r2SCAN run on Ta3TiSr4O12 in Cmmm, #65 finished: polarised reflectance contrast ΔR at 633 nm = 5 points, avg. imaginary dielectric constant from band-to-band transitions (800–2500 nm) = 0.5, volume-normalized absorption cross-section of a small spherical particle in water, averaged over λ = 700–1350 nm = 51.9 μm² per μm³, volume-normalized absorption cross-section of a small spherical particle in water, averaged over λ = 400–700 nm = 7.4 μm² per μm³
r2SCAN run on HfLaN2 in Fd-3m, #227 finished: polarised reflectance contrast ΔR at 633 nm = 0 points, avg. imaginary dielectric constant from band-to-band transitions (800–2500 nm) = 16.5, volume-normalized absorption cross-section of a small spherical particle in water, averaged over λ = 700–1350 nm = 11.3 μm² per μm³, volume-normalized absorption cross-section of a small spherical particle in water, averaged over λ = 400–700 nm = 28.4 μm² per μm³
r2SCAN run on NdCa4O5 in I4/m, #87 finished: polarised reflectance contrast ΔR at 633 nm = 44 points, avg. imaginary dielectric constant from band-to-band transitions (800–2500 nm) = 0.8, volume-normalized absorption cross-section of a small spherical particle in water, averaged over λ = 700–1350 nm = 45.6 μm² per μm³, volume-normalized absorption cross-section of a small spherical particle in water, averaged over λ = 400–700 nm = 4.5 μm² per μm³
r2SCAN run on ZnScSe in P4/nmm finished: polarised reflectance contrast ΔR at 633 nm = 19 points, avg. imaginary dielectric constant from band-to-band transitions (800–2500 nm) = 24.7, volume-normalized absorption cross-section of a small spherical particle in water, averaged over λ = 700–1350 nm = 9.4 μm² per μm³, volume-normalized absorption cross-section of a small spherical particle in water, averaged over λ = 400–700 nm = 19.9 μm² per μm³
r2SCAN run on LaB2C2 in P4/mbm finished: polarised reflectance contrast ΔR at 633 nm = 3 points, avg. imaginary dielectric constant from band-to-band transitions (800–2500 nm) = 4.0, volume-normalized absorption cross-section of a small spherical particle in water, averaged over λ = 700–1350 nm = 19.6 μm² per μm³, volume-normalized absorption cross-section of a small spherical particle in water, averaged over λ = 400–700 nm = 15.8 μm² per μm³
r2SCAN run on ordered Ag4Br0.5Cl0.5 in P4/nmm, #129 finished: polarised reflectance contrast ΔR at 633 nm = 13 points
r2SCAN+rVV10 run on LaSr2Ge3O9 in P-3m1, #164 finished: polarised reflectance contrast ΔR at 633 nm = 0 points, avg. imaginary dielectric constant from band-to-band transitions (800–2500 nm) = 0.4, volume-normalized absorption cross-section of a small spherical particle in water, averaged over λ = 700–1350 nm = 42.7 μm² per μm³, volume-normalized absorption cross-section of a small spherical particle in water, averaged over λ = 400–700 nm = 1.9 μm² per μm³
r2SCAN run on LaSrO2 in I41/amd, #141 finished: polarised reflectance contrast ΔR at 633 nm = 8 points, color coordinate difference a* − b* = -1.0